DFT results

Compound; Space group; Case; Functional; Remark; Result
unsupported 6-cation-layer HfO₂ (001) slab cleaved from the monoclinic P21/c phase; -; 2×1 cell, bare, doped with 2 Al for Hf and 1 O vacancy per 53 Å² cell, dopants in the second cation layer; LDA on r²SCAN+rVV10 geometries; the same calculation in r2SCAN+rVV10 missed its lab check; segregation energy relative to the film center (negative = favorable) -0.360 eV per Al
reaction Ru(Me-amd)(CO)2* → Ru(CO)2* + Me-amd* on Al-terminated RuAl(100); -; Me-amd: N,N'-dimethylacetamidinate; harmonic transition-state theory on rev-vdW-DF2; "this method missed its lab check on barriers; no saddle, as the path falls straight to the products"; "log10 of the forward rate coefficient in s⁻¹ at 200 °C 13.0; log10 of the forward rate coefficient in s⁻¹ at 300 °C 13.1; log10 of the forward rate coefficient in s⁻¹ at 400 °C 13.1; log10 kb (s⁻¹ per site, unit coverages) at 300 °C 5.1"
HCl* on mixed Ru/Si-terminated RuSi(110) (CsCl structure); -; -; rev-vdW-DF2; this method missed its lab check on binding energies; "free energy of adsorption with harmonic vibrational contributions at 200 °C and 10 Pa 0.73 eV; free energy of adsorption with harmonic vibrational contributions at 300 °C and 10 Pa 0.93 eV; free energy of adsorption with harmonic vibrational contributions at 400 °C and 10 Pa 1.12 eV"
TiCl₄ adsorbate on a clean GaN(101̄0) substrate; -; molecular adsorbate, areal density 1.01 nm⁻²; RPBE-D3//r²SCAN+rVV10; "not checked against measurements; partly dissociated, with a bond stretched by over 18%"; adsorption energy, defined as E(adsorbate/surface) − E(surface) − E(free adsorbate) -3.11 eV
orthorhombic LaPtGa; Pnma; lattice constants ordered as b < a < c; DFT (r2SCAN); -; "length of lattice vector a 7.286 Å; length of lattice vector b 4.552 Å; c 7.813 Å"
aqueous oxidation of the Si-Si bond of Si(OSiH3)3-SiH3 (a cluster model of silicon under its native oxide) by peracetic acid; -; multistep oxidation in 1 M etchant with 3 extra explicit solvent waters; ωB97M-V/C-PCM//B3LYP-D4; "this method missed its lab check; the change with temperature is unreliable"; log10 of the per-bond transition state theory rate in s⁻¹ at 80 °C in 1 M etchant -3.3
zinc-blende-type Ga₀.₇₅Sc₀.₂₅N alloyed with Gd at a cation fraction of 16.7%; -; zero stress, one Ga₂₈Sc₁₂Gd₈N₄₈ special quasirandom structure (SQS); HSE06 on r²SCAN+rVV10 geometries; not checked against measurements; relative energy (wurtzite phase = 0) 77.5 meV per formula unit
Mo native oxide, modeled as a-MoO₃ with 4.1 OH/nm²; -; "reaction O-[C3H9Si]* + HfCl4 → O-HfCl3* + [C3H9Si]Cl at a full inhibitor layer of (dimethylamino)trimethylsilane (bound by SiMe3(NMe2) + H* → SiC3H9* + C2H7N; 2.7 per nm²), 1.46 nm² supercell"; optB88-vdW//r²SCAN+rVV10; "not checked against measurements; an unconfirmed saddle; one patch of a glass that a learned potential made"; "ΔETS (vs. separated reactants) 0.44 eV; barrier height measured from the adsorbed state 1.48 eV"
V_O in a-In-Ga-Zn-O (In:Ga:Zn = 2:3:1); -; realization no. 4 of the 174-atom cell; HISS; "a learned potential made the glass; not checked against measurements; corrected for the glass's own relaxation"; CTL (+2/0) depth from the CBM, most stable site at each charge 0.25 eV
zinc-blende AlSb; -; Zr-on-Al substitution (Zr_Al); DD-RSH-CAM; "spin-orbit coupling matters here, and is left out; less sure for a partly filled d or f shell; a charge may not be stable; this method missed its lab check"; "transition level ε(-/2-) measured from the VBM 1.77 eV; transition level ε(-/2-) measured down from the CBM 0.02 eV"
a-HfO₂ slab with 6.7 surface OH per nm²; -; "reaction [C6H13S]* + HfCl4 → Cl* + [C6H13S]HfCl3 at a full inhibitor layer of hexanethiol (bound by HexSH + OH* → C6H13S* + H2O; 4.2 per nm²), 1.19 nm² supercell"; r²SCAN+rVV10; "not checked against measurements; from a constrained structure, not a true saddle; one patch of a glass that a learned potential made; the top may be a constrained point on the way into the layer"; ΔETS (vs. separated reactants) 0.22 eV
ligand-exchange pathway from TiI₄ + AlH(CH₃)₂ to TiHI₃ + Al(CH₃)₂I in the gas phase; -; -; ωB97M-V//ωB97X-D3(BJ); not checked against measurements; "298 K reaction enthalpy -4.4 kJ mol⁻¹; Gibbs free energy change for the reaction at 100 °C and 1 bar -14.5 kJ mol⁻¹; Gibbs free energy change for the reaction at 200 °C and 1 bar -17.8 kJ mol⁻¹; Gibbs free energy change for the reaction at 300 °C and 1 bar -21.2 kJ mol⁻¹; Gibbs free energy change for the reaction at 400 °C and 1 bar -24.8 kJ mol⁻¹"
the 180° domain wall on (10-10) in wurtzite ZnO; -; the zigzag inversion boundary IDB*, at -1% biaxial strain across the polar axis; LDA on r²SCAN+rVV10 geometries; not checked against measurements; "domain wall formation energy (DWE) 202 mJ/m²; activation energy per unit area for moving the entire domain wall one step 297.0 mJ/m²"
amorphous InGaZnO₄ generated with a cooling rate of 270 K/ps; -; Zn atom (bonded to 4 O at 1.86 to 2.04 Å), non-defective cell, melt-quench realization 4; HSE06 on r²SCAN geometries; "such values missed their lab check; a learned potential made the glass"; electric quadrupole interaction constant C_Q(⁶⁷Zn) -24.5 MHz
the reaction CHCHCHCHC* → CHCHCH* + CHC* on Si-terminated PtSi(011) (axes b < a < c); -; -; RPBE//rev-vdW-DF2; the surface itself rearranges; ETS − EIS, with the adsorbed reactant as initial state 1.76 eV
bare Mo(110); -; Cl atom (bonded to 3 Mo of the surface) of adsorbed atomic Cl, coverage 0.89 per nm²; PBEsol ΔSCF on r²SCAN+rVV10 geometries; not checked against measurements; Cl 2p3/2 core-level shift (CLS) from Cl bound to H in gas-phase HCl after conversion to the vacuum scale by adding the adsorbate-free surface's work function -3.22 eV
RuO₃* dissociation to RuO₂* + O* on Si/Ru(0001) with 15.7 Si atoms/nm²; -; surface cell area 1.02 nm²; r²SCAN+rVV10//rev-vdW-DF2; "the same calculation in rev-vdW-DF2 missed its lab check on clean surfaces' barriers; the barrier may be far too high, as the path may not begin at the reactant's lowest pose; the layer is metastable; only an estimate, as no saddle converged"; "reverse barrier referenced to the products adsorbed separately 1.59 eV; ETS − E(gas-phase reactant) -6.81 eV; change in transition-state energy from the clean surface, with both energies relative to the gas -1.58 eV"
4H-SiC; P6₃mc; C-C pair (Cᵢ–Cᵢ), 4H polytype, charge +1, spin 1/2, about Cs symmetry, nucleus: C with 2 C at 1.32 to 1.43 Å and 2 Si at 1.81 to 2.06 Å, part of the defect, 1.32 Å from the atom with the most spin; DD-PBE0 on HSE06 geometries; -; "isotropic HFCC for ¹³C -18.9 MHz; ¹³C anisotropic hyperfine parameter b (A∥ = a + 2b) 17.4 MHz; integrated spin magnetization in the atom's Voronoi volume 0.117 electrons"
triclinic HfZrO₄; P1̄; interstitial F (Fᵢ), ordered structure, atoms exchanged with the bulk elements; hybrid DFT (HSE06); "a lower state may be missing; not checked against measurements"; "formation energy with the Fermi level at midgap -1.13 eV; q minimizing the formation energy E_f(q) at EF = Eg/2 above the VBM -1 e; formation energy in the -1 charge state with the Fermi level at the valence band maximum 1.59 eV"
tetragonal polymorph of HfO₂ (P42/nmc) with 3.12% of its cation sites taken by La and 3.12% by Nb; -; zero stress, one Hf₃₀LaNbO₆₄ special quasirandom structure (SQS); DFT-LDA; "the same calculation in r2SCAN+rVV10 missed its lab check; the tetragonal cell is distorted, and is tetragonal only on average"; "mean static dielectric constant at fixed strain 30.3; lowest principal low-frequency permittivity at constant strain, electronic plus ionic 19.8; median principal value of the static relative permittivity tensor, constant strain 34.4; highest principal static k value at fixed strain 36.6"
isolated neutral Co–Co atom pair; -; lowest electronic state identified; scalar-relativistic r²SCAN; -; "energy spacing of the two most stable electronic configurations identified at an interatomic distance of 1.3 Å 0.19 eV; energy spacing of the two most stable electronic configurations identified at an interatomic distance of 1.4 Å 0.31 eV; energy spacing of the two most stable electronic configurations identified at an interatomic distance of 1.5 Å 0.67 eV; energy spacing of the two most stable electronic configurations identified at an interatomic distance of 1.8 Å 0.18 eV; energy spacing of the two most stable electronic configurations identified at an interatomic distance of 2 Å 0.08 eV"
SnO₂:Mo (P42/mnm, 2.08% of Sn sites, [Mo] = 5.7×10²⁰ cm⁻³); -; periodic dopants in the neutral charge state, lattice vectors of the r2SCAN-relaxed undoped host, spin-orbit effects omitted; DFT (r2SCAN); "the same calculation in HSE06 missed its lab check; dopant states pin the Fermi level, so the carrier count is an estimate"; "c-axis optical effective mass of the undoped host at the same electron density in the rigid-band approximation 0.234 m0; m_opt,⊥c (undoped host, RBA, matched electron concentration) 0.282 m0"
baddeleyite-type (P21/c) Hf₀.₅Zr₀.₅O₂ with 1.56% of O sites left empty and no charge compensation of the vacancies; -; polar-phase (111) in-plane lattice, ε∥ = -2%, this phase in its lowest-energy epitaxial orientation, single quasirandom Hf₁₆Zr₁₆O₆₃ supercell; DFT (PBEsol); "not checked against measurements; the monoclinic phase is strongly distorted"; "shortest pseudocubic lattice parameter 5.036 Å; bpc (apc ≤ bpc ≤ cpc) 5.155 Å; largest of the three pseudocubic cell lengths 5.345 Å"
OH-terminated β-Ga₂O₃(010) with 5.8 terminal and 5.8 bridging hydroxyls per nm²; -; -; PBEsol ΔSCF on r²SCAN+rVV10 geometries; "its lab check passed, but had no case like this; its calibration, in a metal, may not carry over"; bulk-like Ga 2p3/2 binding energy at about 6 Å depth (vacuum-level reference, calibrated using one measured line) 1122.23 eV
reaction Ni(CH3N(CH3)CHCH(CH3)O)(dmap)* → Ni(dmap)* + CH3N(CH3)CHCH(CH3)O* on Si-terminated NiSi2(111); -; dmap: 1-dimethylamino-2-propoxide; harmonic transition-state theory on optB88-vdW//rev-vdW-DF2; "the same calculation in rev-vdW-DF2 missed its lab check on barriers; an earlier saddle may be higher"; "log10 of the forward rate coefficient in s⁻¹ at 200 °C 13.0; log10 of the forward rate coefficient in s⁻¹ at 300 °C 13.1; log10 of the forward rate coefficient in s⁻¹ at 400 °C 13.1; log10 kb (s⁻¹ per site, unit coverages) at 300 °C 1.1"
Ca + Ba system (two neutral atoms in free space); -; lowest-energy state found, separate α and β spatial orbitals; scalar-relativistic CCSD(T); unlike r2SCAN's; "Nα − Nβ at R = 1 Å 2; Nα − Nβ at R = 1.4 Å 2"
wurtzite GaN with La on 16.7% of the cation sites; -; (0001) film at -3% biaxial strain, one quasi-random Ga40La8N48 cell; DFT-LDA; the same calculation in HSE06 missed its lab check; computed energy band gap (counting any defect levels) 1.3 eV
fcc Cu Σ3(111)[11̄0] symmetrical tilt grain boundary with Ge solute; -; substitutional solute on the Cu sublattice at the boundary plane, 0.66 nm²/solute; DFT (r2SCAN); this method missed its lab check; E_seg relative to a substitutional site in bulk Cu (negative if bound) -0.01 eV
cubic TiN; Fm3̄m; [111] tensile deformation with full transverse and shear relaxation; DFT (r2SCAN); -; min. phonon freq. (15% tensile strain, small-supercell q-points, excl. Γ acoustic modes, imaginary if < 0) -0.32 THz
dissociative electron capture by gaseous SbOBr₃ to give SbOBr₂ + Br⁻; -; -; r²SCAN-D4//ωB97X-D3(BJ); not checked against measurements; minimum energy thermochemically required for the reaction at 0 K -1.15 eV
β-Si₃N₄(0001) with NH₂ and NH coverages of 6.0 and 6.0 nm⁻²; -; "band of the N-H stretch of hydrogen-bonded NH2 bonded to two Si (2 modes per cell) at the reacting site after the step N-MoF5* + N2H4 → N-MoF4(NHNH2)* + HF (earlier: MoF6 binds at N-H and loses F as HF; one surface proton had also moved), cell area 1.5 nm²"; DFT (PBEsol); the product may have lower forms; mean internuclear distance r of the bonds taking part in the stretch 1.065 Å
gas-phase dissociation ScCl3(NCMe) → ScCl2(NCMe) + Cl; -; NCMe: acetonitrile; B2GP-PLYP-D3(BJ)//ωB97X-D3(BJ); not checked against measurements; BDE at 0 K 5.11 eV